Q: What does RPBE on rescaled r2SCAN geometries give for the helium interstitial in titanium(III) nitride (Fm-3m) (ground-state configuration, 4 N and 4 Ti around He, gaseous He as reservoir) (remark: not checked against measurements)?
A: The solution energy (without zero-point energy) is 5.09 eV and the solution energy (with zero-point energy from r2SCAN) is 5.24 eV.

Q: What does r²SCAN give for amorphous Ta2N with one added In atom (geometry-optimized from the largest cavities, site average) (remark: not checked against measurements; a learned potential made the glass)?
A: The solution energy (against bulk In) is 1.38 eV.

Task: estimate the HSE06 on r2SCAN geometries result for an extra Pb atom in porous organosilicate glass (SiCOH) with two methyl groups to three Si (charge +1, Fermi level at mid-gap, mean over cells' lowest sites) (remark: not checked against measurements; the glass is a bond-switching model).
Answer: solution energy (against a free Pb atom) -0.97 eV

Task: estimate the PBE0-D3(BJ) on r2SCAN+rVV10 geometries result for one N2 molecule in SiO2 glass (lowest-energy site in one cell, centered 3.2 Å from the nearest atom of the pristine glass, shortest contact N–O 3.16 Å) (remark: not checked against measurements; a learned potential made the glass).
Answer: solution energy (from the free gas, negative if bound) -0.26 eV